Simulation summary

We ran r2SCAN on CoFeHf2In2Ir2 (space group P-4m2) and found that its states at Fermi level with spin-orbit coupling is 0.31 per eV per atom.
We ran r2SCAN+rVV10 on PbSnTe2 (space group P4/mmm) and found that its states at Fermi level with spin-orbit coupling is 0.013 per eV per atom.
When F2IrO (space group Pca21) is calculated with r2SCAN+rVV10, the states at Fermi level with spin-orbit coupling is 0.21 per eV per atom.
When BiGaMg (space group F-43m) is calculated with r2SCAN+rVV10, the states at Fermi level with spin-orbit coupling is 0.019 per eV per atom.